| Crystal | Symmetry | Functional | Result |
|---|---|---|---|
| Cs3Na3PbBr8 | R-3m, #166 | r2SCAN+rVV10 shifted to the HSE06 gap | refractive index extrapolated to infinite wavelength 1.76; ε∞ 3.09; real part of the complex refractive index at 589 nm 1.80; long-wavelength birefringence 0.001; birefringence Δn at 589 nm 0.000; Abbe number 25 |
| Ba2CeMnS5 | Cmc2_1, #36 | r2SCAN+rVV10 shifted to the HSE06 gap | calculated absorption threshold measured from the band-gap energy 0.07 eV; E_onset (direct absorption, α = 10/μm) 2.04 eV; coefficient of direct absorption for 589 nm light 13 per μm; ideal PCE at 0.5 μm absorber thickness (direct transitions only) 28.6 % |